Simulation summary

[HSE06 hybrid DFT] Na2GeP2 (Ibam): calculated electronic band gap = 1.46 eV
[r2SCAN + SOC] Y3SbS6 (Cmc21): bandgap (r2SCAN, SOC included) = 1.22 eV
[r2SCAN meta-GGA] SrY2Au2 (P4/mbm): mean Bader charge on strontium atoms = 1.05 e, mean Bader charge on yttrium atoms = 1.58 e, mean Bader charge on gold atoms = -2.10 e
[r2SCAN meta-GGA] K6PbF8 (R-3): m* of holes parallel to the (001) plane = 33 mₑ, m_h* (∥ c) = 38 mₑ
[r2SCAN+rVV10] FeN2F2 (C2/m): principal component of the electric field gradient at the iron site = 12.9 ×10²¹ V/m², η of the EFG at Fe = 0.75, principal component of the electric field gradient at the nitrogen site = -11.5 ×10²¹ V/m², η of the EFG at N = 0.00, N NQCC (absolute value) = 5.69 MHz, N NQR frequency ν_NQR (highest line) = 4.27 MHz
[r2SCAN+rVV10] Cs2Pd3US6 (Fmmm): abs(m_spin) on U (SOC) = 1.66 μB, total spin magnetic moment with spin-orbit coupling = 1.89 μB per formula unit
[r2SCAN+U+rVV10] AgMnCl4 (C2/c): convex hull distance ΔE_hull = 38 meV per atom, theoretical density = 3.69 g/cm3
[r2SCAN meta-GGA] CsK2LaV2O8 (P21/m): m_e* (DOS) = 16 mₑ, CB effective density of states at 300 K = 1.5e+21 cm^-3, energy offset of the second conduction band from the first = 0.00 eV, hole eff. mass = 11 mₑ, density of states effective mass of holes = 12 mₑ, valence band effective density of states N_v at 300 K = 1.1e+21 cm^-3